We ran optB88-vdW//rev-vdW-DF2 on SiH3Cl(ads) → SiH2Cl(ads) + H(ads) on Si-terminated IrSi(011), axes b < a < c, at an Cl precoverage of 8.9 nm⁻² (slab area 1.57 × 10⁻¹⁴ cm² per cell) (remark: not checked against measurements; the layer rearranges into a higher form than its reference, and a lower one may exist) and found that its reaction energy (each species adsorbed separately) is -0.83 eV.